First-principles data

Within scalar-relativistic MP2, a neutral Rb atom interacting with a neutral I atom in vacuum (lowest state found, referenced to the free atoms) (remark: not checked against measurements) is found to have an E_int at R = 2.6 Å of -2.390 eV.
the gas-phase dissociative electron attachment e⁻ + Me2NNH2 → NMe2⁻ + NH2 (parent molecule: 1,1-dimethylhydrazine) was studied in PBE0-D3(BJ)//ωB97X-D3(BJ) (remark: not checked against measurements), where its 0 K thermochemical threshold energy equals 2.08 eV.
Within RPBE ΔSCF on r2SCAN+rVV10 geometries, a surface Cu atom (bonded to 9 Cu, and to 2 Al of the adsorbate; 0.1 Å above the adsorbate-free surface's top heavy atom) beside reacted Al2Cl6 (split into Al2Cl5 (on Cu) and Cl (on Cu)) on bare Cu(111) surface (at a coverage of 1.14/nm²) (remark: its lab check passed, but had no case like this; other products may be lower) is found to have a BE(Cu 2p3/2) relative to the Fermi edge with single-line experimental calibration of 933.21 eV and a XPS chemical shift of Cu 2p3/2 from the substrate component of 0.40 eV.
Within hybrid DFT (HSE06), an O vacancy near the SiO2/4H-SiC interface on the polar basal-plane faces (0.4 Å into the amorphous SiO2 from interface 2, the C face, (000-1), of 4H-SiC against SiO2, total charge 0, reaction: Si-C + H2O → Si-OH + H-C) (remark: one path at one site in one model; not checked against measurements) is found to have a formation energy of the initial state from the neutral site and gas-phase H2O of 1.16 eV, an energy at the top of the minimum-energy path relative to the unreacted neutral site and isolated H2O of 1.35 eV and an energy of the final state with respect to the neutral site plus free H2O of -1.69 eV.
Within DFT (r2SCAN), the nearest metal to an H on metal at interstitial H (charge -1) in a-InGaO (In:Ga = 3:1) (remark: such values missed their lab check, which had only other elements; a learned potential made the glass; some sites aren't minima in HSE06; some sites include a lasting rearrangement of the glass; most sites probably have a lower form) is found to have an average magnitude of C_Q = e²qQ/h for ¹¹⁵In over 13 sites where the species is In of 231 MHz, a minimum magnitude of the ¹¹⁵In quadrupolar coupling constant C_Q over 13 In sites of 86 MHz, a highest absolute value of C_Q(¹¹⁵In) across 13 sites occupied by indium of 534 MHz, a standard deviation (1σ) of the magnitude of the ¹¹⁵In quadrupolar coupling constant C_Q over 13 In sites of 112 MHz, a size of the quadrupole coupling C_Q of ¹¹⁵In (mean over the 4 sites where it's bonded to 4 O and 1 H) of 328 MHz and a size of the quadrupole coupling C_Q of ¹¹⁵In (mean over the 8 sites where it's bonded to 5 O and 1 H) of 186 MHz.
diffusion of the Al interstitial or interstitialcy along the Σ5 (001) twist grain boundary in diamond-cubic Si (net charge +1 e) was studied in hybrid DFT (HSE06) (remark: not checked against measurements; no finite-size charge correction; not relaxed in its magnetic state), where its minimum migration barrier over directions, relative to the bulk value equals 0.40 eV.
Within ωB97M-V/SMD//B3LYP-D4, the first transition state for Si-N bond cleavage in the silicon nitride cluster model Si(NH2)(OH)2-NHSiH3 by H3PO4 in water (3 further explicit waters, etchant at 1 mol/L, associative path; at this point: Si-O forms) is found to have a bond order (Wiberg) of the Si–N linkage to the departing fragment of 0.82, a q_IAO(central Si) of 1.85 e, an intrinsic atomic orbital (IAO) charge of the departing nitrogen of -1.19 e and a Wiberg bond index of the forming Si–O bond of 0.10.
gaseous SiH3(hfac) (name: (hexafluoroacetylacetonato)silane) was studied in ωB97X-D3(BJ), where its max. bond angle H-Si-O equals 178 ° and its O–Si–O angle equals 75 °.
dissociative electron attachment to gas-phase SbS2 yielding S⁻ and SbS was studied in CCSD(T)//ωB97X-D3(BJ) (remark: not checked against measurements), where its 0 K thermochemical threshold energy equals 0.33 eV.
CaPtIn [Pnma] (r2SCAN structure, axes b < a < c) was studied in DFT (r2SCAN), where its average Fermi velocity equals 6.59 ×10⁵ m/s.
Within a collision-limit estimate on PBE0-D3(BJ) with Lindemann falloff, the gas-phase reaction MoI3 → MoI2 + I (remark: not checked against measurements) is found to have a decadic logarithm of the maximum rate coefficient in s⁻¹ at 300 °C in 100 Pa of N2 of -9.8.
Within optB88-vdW//r2SCAN+rVV10, the reaction RuO3(OH)* + H2 → (RuO3(OH)·H2)* (with its H-H bond parted) on Cu2O(100) with 5.6 bridging OH per nm² (a model of copper's native oxide), carrying the product of O-H* + RuO4 → O-RuO3(OH)* (1.43 nm² of surface per supercell) (remark: not checked against measurements; the precursor's own reaction is doubtful) is found to have an activation barrier from the adsorbed state of 0.49 eV, a TS energy relative to separated reactants of 0.39 eV and a reaction energy from the separated reactants to the adsorbed products of -2.13 eV.
Within r2SCAN + T-matrix and Boltzmann transport, Si at the In position (Si(In)) in zinc-blende indium phosphide [#216] (q = +1, defect density 1×10²⁰ cm⁻³, without phonon-carrier scattering) (remark: this method missed its lab check on dopants that give free carriers; the defect's scattering is probably a little low) is found to have a phononic thermal conductivity k_ph at 200 K of 42.2 W/mK, a phononic thermal conductivity k_ph at 400 K of 23.7 W/mK and a phononic thermal conductivity k_ph at 600 K of 16.0 W/mK.
Al3Ir [#194] (crystal structure from r2SCAN) was studied in HSE06 + Boltzmann transport with a constant mean free path (remark: the same calculation in r2SCAN missed its lab check), where its Hall carrier density at 295 K from the absolute value of the average Hall coefficient equals 3.88 ×10²² cm⁻³ and its Hall mobility per nm of mean free path at 295 K equals 0.559 cm² V⁻¹ s⁻¹.
Within PBE0-D3(BJ)//ωB97X-D3(BJ), the EI fragmentation of gaseous Rh(O2CH) to Rh⁺ (Rh(O2CH) + e⁻ → Rh⁺ + O2CH + 2e⁻) (remark: not checked against measurements; an atom's spin-orbit lowering may be too small) is found to have a 0 K thermochemical threshold energy of 11.04 eV.
the reaction CH2CHCHCH2O* → CH2CHCCH2O* + H* on Ru(10-15) was studied in r2SCAN+rVV10//rev-vdW-DF2 (remark: not checked against measurements), where its energy change of the surface reaction, each species adsorbed on its own equals -0.17 eV.